DFT results

## C3 Lu2 Mo2 (C2/m), (001) biaxial strain, ε = +0.75%
PBEsol results
optical reflectivity at a wavelength of 589 nm: 49.08 %
589 nm refractive index: 3.362
k (589 nm): 2.717
193 nm refractive index: 2.045
k (193 nm): 2.129

## S1 Sn2 Te1 (P4/mmm)
r2SCAN+rVV10 results
optical reflectivity at a wavelength of 589 nm: 64.50 %
589 nm refractive index: 4.501
k (589 nm): 4.523
193 nm refractive index: 1.243
k (193 nm): 1.519

## Ba2RuCoO6 (C2/m), on the lattice of Sr2RuCoO6
PBEsol results
optical reflectivity at a wavelength of 589 nm: 24.77 %
589 nm refractive index: 1.922
k (589 nm): 1.296
193 nm refractive index: 1.652
k (193 nm): 0.622

## Al3 Hf1 Pd4 (R3̄m)
PBEsol results
optical reflectivity at a wavelength of 589 nm: 57.21 %
589 nm refractive index: 2.450
k (589 nm): 3.317
k (193 nm): 1.989